{"formula": "Ru3Ni", "sg": "Pmmm", "case": "-1% biaxial strain in the (001) plane", "xc": "DFT (LDA)", "electronic DOS in a window of about ±0.2 eV centered on the Fermi energy [states/eV per atom]": 1.206, "average band velocity magnitude at EF [10⁵ m/s]": 3.792}
{"formula": "Ruddlesden-Popper Sr2ZrO4", "sg": "I4/mmm", "case": "at 4 GPa", "xc": "HSE06@PBE", "computed band gap Eg [eV]": 5.16}